1. B2CS (I-42d): r2SCAN (remark: without LO-TO splitting) highest Γ-point phonon frequency 1014 cm-1